Simulation summary

Compound	Space group	Case	Method	Remark	Result
4H-SiC	P63mc	Mg on Si's site next to interstitial C, on the quasi-cubic site of Si, net spin 0 μB at charge 0 and 1 μB at charge -1	HISS + one-dimensional multiphonon theory with HSE06 coupling	other routes probably dominate; such values missed their lab check badly, and real capture can be far faster	hole capture cross section by direct multiphonon emission at 300 K for the defect in charge state -1 1.9e-21 cm²
wurtzite AlN	P63mc	Mg on Al's site next to interstitial H, net spin 0 μB at charge 0 and 1 μB at charge -1, in a metastable form at charge -1	r2SCAN + one-dimensional multiphonon theory with HSE06 coupling	one charge is never the lowest (negative U); one vibration describes it poorly; from an extrapolated curve; such values missed their lab check badly, and real capture can be far faster	σ$_n$(T = 300 K) for direct multiphonon capture of an electron at a defect of charge 0 5.2e-21 cm²
zinc-blende GaAs	F-43m	Au on Ga's site, net spin 2 μB at charge 0 and 1 μB at charge -1	DD-r2SCAN + one-dimensional multiphonon theory with HSE06 coupling	the spin is unsure; from an extrapolated curve; other routes probably dominate; such values missed their lab check badly, and real capture can be far faster	hole capture cross section by direct multiphonon emission at 300 K for the defect in charge state -1 2.3e-17 cm²